DFT results

compound; space group; system; theory; remark; result
3C-carborundum; -; Pb-on-C substitution (Pb_C); r²SCAN with HSE06 band edges; spin-orbit coupling matters here, and is left out; "(+2/+1) defect level above the top of the valence band 0.85 eV; (+2/+1) defect level below the bottom of the conduction band 1.37 eV; (+1/0) defect level above the top of the valence band 1.29 eV; (+1/0) defect level below the bottom of the conduction band 0.94 eV"
2H-WS2; P63/mmc; Re on W's site; HSE06; "spin-orbit coupling matters here, and is left out; less sure for a partly filled d or f shell"; "(+1/0) defect level above the top of the valence band 1.03 eV; (+1/0) defect level below the bottom of the conduction band 0.56 eV; (0/-1) defect level above the top of the valence band 1.42 eV; (0/-1) defect level below the bottom of the conduction band 0.17 eV"